Calculated properties

Q: What does DFT (r2SCAN) give for a Zn atom (bonded to 5 O at 2.01 to 2.23 Å) in a-InGaZnO4 (quenched structure 5, no defects) (remark: such values missed their lab check; a learned potential made the glass)?
A: The ⁶⁷Zn NMR quadrupolar coupling parameter C_Q is 17.8 MHz and the η (EFG) is 0.47.